DFT results

We ran r2SCAN meta-GGA on Mg6Pt5Ga [Immm, #71] and found that its nearest-neighbour bond length d(Mg–Pt) is 2.67 Å and its nearest-neighbour bond length d(Pt–Ga) is 2.71 Å.